DFT results

Li2AgSiF8 (space group No. 65) was studied in DFT-r2SCAN, where its energy above hull equals 48 meV/atom, its cohesive energy equals 4.30 eV/atom and its density equals 3.83 g/cm³.